Formula & Space group & System & Method & Remark & Electron effective mass [m_e] \\
\hline
trigonal Cd2MgS3 & P3m1 & under biaxial strain of +2.4% in the (0001) plane & WC & - & 0.15 \\
triclinic K2SSb2SeTe2 & P1 & - & MS-B86bl & - & 0.50 \\
β-BaHfO8P2 & - & - & PBEsol & - & 0.69 \\
monoclinic Br3CaPZn2 & Pm & - & WC & - & 0.19 \\
monoclinic AgAu2CsSe2 & C2/m & - & r2SCAN+D3(BJ)-ATM & doubtful & 0.35 \\
cubic CsRbTe & F-43m & - & r2SCAN & - & 0.33 \\
monoclinic AsCd2CsKP & C2/m & - & r2SCAN & - & 0.05 \\
HgZn3Se2Te2 & Pm & - & r2SCAN & - & 0.07 \\
Mg3Zn3S2Te4 & P1 & - & rMGGAC & - & 0.25 \\
Sr2CaSb2 & Cmc21 & - & r2SCAN & - & 0.36 \\
rhombohedral AgCl6Ta & R-3 & - & PBEsol+SOC & - & 1.21 \\
orthorhombic BiLaO6Sc2 & Imm2 & - & r2SCAN & doubtful & 0.79 \\
monoclinic Li2Se3SnSrTe & Cm & - & r2SCAN+D3(BJ)-ATM & - & 0.45 \\
orthorhombic AgCs3O2 & Ibam & - & MS0 & - & 0.73 \\
monoclinic BaGaO5Ta & C2/c & - & r2SCAN & - & 0.72 \\
monoclinic Br6CsIn2Rb & Cm & - & r2SCAN & - & 1.22 \\